Calculated properties

## Ac6TeO12 [R-3, No. 148]
DFT-r2SCAN results
volume: 17.8 Å³/atom